Computed values

wurtzite GaN with Li on 2.08% of the cation sites and Zr on 4.17% of the cation sites, stress-free, one quasi-random Ga45Zr2LiN48 cell
functional: r2SCAN+rVV10
ECN(Ga): 4.0
mean interatomic distance from Ga to its bonded neighbors: 1.946 Å
ECN(Zr): 4.0
mean interatomic distance from Zr to its bonded neighbors: 2.055 Å
ECN(Li): 4.0
mean interatomic distance from Li to its bonded neighbors: 2.028 Å

wurtzite GaN co-doped with Li (4.17% of cation sites) and Ti (8.33% of cation sites), fully relaxed Ga42Ti4Li2N48 supercell, one special quasi-random structure
functional: r2SCAN+rVV10
ECN(Ga): 4.0
mean interatomic distance from Ga to its bonded neighbors: 1.944 Å
ECN(Ti): 4.0
mean interatomic distance from Ti to its bonded neighbors: 1.923 Å
ECN(Li): 3.8
mean interatomic distance from Li to its bonded neighbors: 2.017 Å

zinc blende GaN co-doped with 4.17% Zn and 4.17% Hf on the cation sites, fully relaxed Ga44Zn2Hf2N48 supercell, one special quasi-random structure
functional: r2SCAN+rVV10
ECN(Ga): 4.0
mean interatomic distance from Ga to its bonded neighbors: 1.946 Å
ECN(Hf): 4.0
mean interatomic distance from Hf to its bonded neighbors: 2.034 Å
ECN(Zn): 4.0
mean interatomic distance from Zn to its bonded neighbors: 2.017 Å

polar orthorhombic (Pca21) Hf0.5Zr0.5O2 with Ga on 9.38% of the cation sites and V on 9.38% of the cation sites, fully relaxed Hf13Zr13Ga3V3O64 supercell, one special quasi-random structure
functional: r2SCAN+rVV10
ECN(Ga): 4.8
mean interatomic distance from Ga to its bonded neighbors: 1.960 Å
ECN(Hf): 6.3
mean interatomic distance from Hf to its bonded neighbors: 2.109 Å
ECN(Zr): 6.4
mean interatomic distance from Zr to its bonded neighbors: 2.128 Å

anatase TiO2 with 2 Ga for Ti and 1 Mo for Ti in 16 formula units, lowest arrangement found, stress-free, space group P-4m2
functional: r2SCAN+rVV10
remark: not checked against measurements
effective co-ordination number of gallium: 5.9
maximum gallium offset with respect to its site in the ideal structure: 0.02 Å
⟨Mo–X⟩ bond length: 1.899 Å
shortest Mo–X bond (X = any bonded atom): 1.871 Å
effective co-ordination number of molybdenum: 5.9
maximum molybdenum offset with respect to its site in the ideal structure: 0.00 Å

Sc-substituted wurtzite GaN (8.33% cation-site substitution), (0001) film, εxx = εyy = -2%, single SQS cell (Ga44Sc4N48)
functional: r2SCAN+rVV10
ECN(Ga): 4.0
mean interatomic distance from Ga to its bonded neighbors: 1.930 Å
ECN(Sc): 4.0
mean interatomic distance from Sc to its bonded neighbors: 2.044 Å
ECN(N): 4.0
mean interatomic distance from N to its bonded neighbors: 1.936 Å

wurtzite GaN co-doped with Li (8.33% of cation sites) and Nb (8.33% of cation sites), fully relaxed Ga40Li4Nb4N48 supercell, one special quasi-random structure
functional: r2SCAN+rVV10
ECN(Ga): 3.8
mean interatomic distance from Ga to its bonded neighbors: 1.939 Å
ECN(Li): 3.7
mean interatomic distance from Li to its bonded neighbors: 2.034 Å
ECN(Nb): 4.0
mean interatomic distance from Nb to its bonded neighbors: 1.959 Å

layered hexagonal (held flat) GaN with Er on 16.7% of the cation sites, stress-free, one quasi-random Ga40Er8N48 cell
functional: r2SCAN+rVV10
ECN(Ga): 3.6
mean interatomic distance from Ga to its bonded neighbors: 1.964 Å
ECN(Er): 4.7
mean interatomic distance from Er to its bonded neighbors: 2.225 Å
ECN(N): 3.5
mean interatomic distance from N to its bonded neighbors: 1.989 Å

GaN in the flat-layer P6_3/mmc-type hexagonal structure (planarity imposed), 33.3% of cation sites occupied by La, in-plane lattice fixed to that of wurtzite (0001) at +3% biaxial strain, one Ga32La16N48 special quasirandom structure
functional: r2SCAN+rVV10
ECN(Ga): 3.4
mean interatomic distance from Ga to its bonded neighbors: 1.937 Å
ECN(La): 4.1
mean interatomic distance from La to its bonded neighbors: 2.382 Å
ECN(N): 2.6
mean interatomic distance from N to its bonded neighbors: 1.957 Å

wurtzite GaN with Ca on 25% of the cation sites and Sn on 25% of the cation sites, stress-free, one quasi-random Ga24Ca12Sn12N48 cell
functional: r2SCAN+rVV10
ECN(Ga): 3.9
mean interatomic distance from Ga to its bonded neighbors: 1.967 Å
ECN(Ca): 4.0
mean interatomic distance from Ca to its bonded neighbors: 2.298 Å
ECN(Sn): 3.9
mean interatomic distance from Sn to its bonded neighbors: 2.067 Å

layered hexagonal (held flat) GaN with La on 8.33% of the cation sites, clamped to the wurtzite phase's (0001) plane at -2% biaxial strain, one quasi-random Ga44La4N48 cell
functional: r2SCAN+rVV10
ECN(Ga): 3.2
mean interatomic distance from Ga to its bonded neighbors: 1.864 Å
ECN(La): 3.5
mean interatomic distance from La to its bonded neighbors: 2.312 Å
ECN(N): 3.0
mean interatomic distance from N to its bonded neighbors: 1.864 Å

B-substituted wurtzite GaN (8.33% cation-site substitution), (0001) film, εxx = εyy = -3%, single SQS cell (Ga44B4N48)
functional: r2SCAN+rVV10
ECN(Ga): 4.0
mean interatomic distance from Ga to its bonded neighbors: 1.910 Å
ECN(B): 3.8
mean interatomic distance from B to its bonded neighbors: 1.615 Å
ECN(N): 3.7
mean interatomic distance from N to its bonded neighbors: 1.859 Å

(Ga, Nb)-codoped t-HfO2 (P42/nmc) with dopants on 12.5% and 12.5% of cation sites, respectively, fully relaxed Hf24Ga4Nb4O64 supercell, one special quasi-random structure
functional: r2SCAN+rVV10
remark: the tetragonal cell is distorted, and is tetragonal only on average
ECN(Ga): 4.5
mean interatomic distance from Ga to its bonded neighbors: 1.910 Å
ECN(Hf): 6.3
mean interatomic distance from Hf to its bonded neighbors: 2.112 Å
ECN(Nb): 5.3
mean interatomic distance from Nb to its bonded neighbors: 1.977 Å

wurtzite GaN co-doped with Mg (12.5% of cation sites) and Hf (12.5% of cation sites), fully relaxed Ga36Mg6Hf6N48 supercell, one special quasi-random structure
functional: r2SCAN+rVV10
ECN(Ga): 3.9
mean interatomic distance from Ga to its bonded neighbors: 1.952 Å
ECN(Hf): 4.0
mean interatomic distance from Hf to its bonded neighbors: 2.040 Å
ECN(Mg): 4.0
mean interatomic distance from Mg to its bonded neighbors: 2.058 Å

Lu-substituted wurtzite GaN (8.33% cation-site substitution), (0001) film, εxx = εyy = -1%, single SQS cell (Ga44Lu4N48)
functional: r2SCAN+rVV10
ECN(Ga): 4.0
mean interatomic distance from Ga to its bonded neighbors: 1.942 Å
ECN(Lu): 4.0
mean interatomic distance from Lu to its bonded neighbors: 2.134 Å
ECN(N): 3.9
mean interatomic distance from N to its bonded neighbors: 1.950 Å

rock salt GaN with Zn on 6.25% of the cation sites and Mo on 2.08% of the cation sites, stress-free, one quasi-random Ga44Zn3MoN48 cell
functional: r2SCAN+rVV10
ECN(Ga): 5.9
mean interatomic distance from Ga to its bonded neighbors: 2.104 Å
ECN(Zn): 5.9
mean interatomic distance from Zn to its bonded neighbors: 2.179 Å
ECN(Mo): 4.7
mean interatomic distance from Mo to its bonded neighbors: 1.974 Å